Within DD-PBE0 on HSE06 geometries, substitutional Ga on the Sn site in cassiterite (SnO2) (charge 0, spin 1/2, about C2v symmetry, nucleus: Sn with 6 O at 2.05 to 2.09 Å, 4.84 Å from the atom with the most spin, mean of 4 alike) (remark: the isotropic part lacks core polarization) is found to have an isotropic component of the tin-119 hyperfine tensor of 12.3 MHz and an A_dip(¹¹⁹Sn) (A∥ = A_iso + 2A_dip) of -0.68 MHz.